{"formula": "barium lanthanum rhodium oxide Ba2LaRhO6", "sg": "Fm-3m, #225", "case": "(110)-oriented surface, 9.0 Å thick film", "xc": "DFT-HSE06", "electron work function [eV]": 4.31}
{"formula": "Hf2NbGa intermetallic", "sg": "P4/mmm, #123", "case": "(110)-oriented surface, 4.9 Å thick film", "xc": "HISS", "electron work function [eV]": 4.44}
{"formula": "LaZrNbN3", "sg": "P21/m", "case": "(010) surface, 9.9 Å film", "xc": "DFT-PBEsol", "electron work function [eV]": 3.11}
{"formula": "RuNi2Cu2", "sg": "R-3m", "case": "(11-20) surface, 7.7 Å film", "xc": "DFT-r2SCAN", "electron work function [eV]": 4.45}
{"formula": "W2TaS3Se3", "sg": "Cm, #8", "case": "freestanding sheet, layer count 2", "xc": "HSE06+D3(BJ)", "remark": "doubtful", "electron work function [eV]": 5.41}
{"formula": "NbGeAs", "sg": "P4/nmm", "case": "(100) surface, 8.9 Å film", "xc": "DFT-r2SCAN", "electron work function [eV]": 4.57}
{"formula": "titanium tantalum niobium carbide Ti2Ta2Nb2C3", "sg": "C2/m, #12", "case": "(001)-oriented surface, 7.2 Å thick film", "xc": "DFT-PBEsol", "electron work function [eV]": 4.58}
{"formula": "AgCuAl3 intermetallic", "sg": "I4mm, #107", "case": "(110)-oriented surface, 11.9 Å thick film", "xc": "MGGAC", "electron work function [eV]": 4.47}
{"formula": "Pb2CGe", "sg": "R3m, #160", "case": "(11-20)-oriented surface, 6.1 Å thick film", "xc": "DFT-PBEsol", "electron work function [eV]": 3.35}
{"formula": "nickel monogermanide", "case": "(10-10) surface slab, about 10 Å thick, with cobalt in place of the outermost nickel", "xc": "DFT-r2SCAN", "electron work function [eV]": 4.66}
{"formula": "SrRhNiGa2 intermetallic", "sg": "I-4m2, #119", "case": "(100)-oriented surface, 6.2 Å thick film", "xc": "DFT-r2SCAN", "electron work function [eV]": 3.56}
{"formula": "RhGa4 intermetallic", "sg": "P-42_1c, #114", "case": "(110)-oriented surface, 10.5 Å thick film", "xc": "DFT-PBEsol", "electron work function [eV]": 4.45}
{"formula": "PtTa2Se6", "sg": "C2/m", "case": "sheet, 1 layer", "xc": "HSE06+D3(BJ)", "remark": "doubtful", "electron work function [eV]": 5.14}
{"formula": "Y2Pd2In", "sg": "P4/mbm", "case": "(100) surface, 7.7 Å film", "xc": "DFT-HSE06", "electron work function [eV]": 3.04}
{"formula": "LuZn2 intermetallic", "sg": "Imma, #74", "case": "(110)-oriented surface, 7.3 Å thick film", "xc": "DFT-HSE06", "electron work function [eV]": 3.40}
{"formula": "Mg2Au2Ag3", "sg": "C2/m", "case": "(100) surface, 4.4 Å film", "xc": "DFT-PBEsol", "electron work function [eV]": 3.76}
{"formula": "nickel tin antimonide Ni3Sn2Sb", "sg": "Cmcm, #63", "case": "(110)-oriented surface, 5.9 Å thick film", "xc": "r2SCAN+rVV10", "electron work function [eV]": 4.54}
{"formula": "Pt2Cu intermetallic", "sg": "Pnma, #62", "case": "(001)-oriented surface, 8.1 Å thick film", "xc": "r2SCAN+SOC", "electron work function [eV]": 5.08}
{"formula": "Ti5Pd3 intermetallic", "sg": "P4/mmm, #123", "case": "(110)-oriented surface, 4.1 Å thick film", "xc": "DFT-HSE06", "electron work function [eV]": 3.72}
{"formula": "TiTaNbMo6 intermetallic", "sg": "Fmm2, #42", "case": "(110)-oriented surface, 8.6 Å thick film", "xc": "DFT-HSE06", "electron work function [eV]": 4.07}
{"formula": "tantalum niobium carbide Ta2NbC3", "sg": "P-3m1, #164", "case": "(10-10)-oriented surface, 10.9 Å thick film", "xc": "MS1", "electron work function [eV]": 4.12}
{"formula": "WCo2Ni intermetallic", "sg": "I-4m2, #119", "case": "(100)-oriented surface, 7.1 Å thick film", "xc": "vdW-DF-cx", "electron work function [eV]": 4.46}
{"formula": "FeCo4Ni3 intermetallic", "sg": "R3m, #160", "case": "(11-20)-oriented surface, 6.1 Å thick film", "xc": "DFT-r2SCAN", "electron work function [eV]": 4.31}
{"formula": "ScNiSn intermetallic", "sg": "F-43m, #216", "case": "(110)-oriented surface, 6.5 Å thick film", "xc": "DFT-r2SCAN", "electron work function [eV]": 3.85}